Calculated properties

Ga1 Mn3 N1 [R-3m] was studied in revTPSS, where its calculated Eg equals 0.0 eV. Within HSE06, N2 Si1 Zn1 [Pmc21] is found to have a calculated Eg of 4.2 eV. ordered ZnSn0.5Si0.5As2 [I-4] was studied in r2SCAN, where its calculated Eg equals 1.0 eV. BaTeS3 [Pnma] was studied in DD-RSH-CAM with spin-orbit coupling, where its calculated Eg equals 3.1 eV. ordered CuGa0.5Al0.5S2 [I-4] was studied in DD-r2SCANH with spin-orbit coupling, where its calculated Eg equals 2.8 eV. Bi1 Ga1 Se3 [Pm] was studied in HSE06+D3, where its calculated Eg equals 1.9 eV. Within DD-r2SCANH with spin-orbit coupling, zinc-blende GaSb [F-43m] is found to have a calculated Eg of 0.6 eV. In the lab, it shows a band gap of 0.7 eV (cubic, 300 K). As1 Co2 H1 O5 [Pnnm] was studied in r2SCAN+U, where its calculated Eg equals 2.5 eV.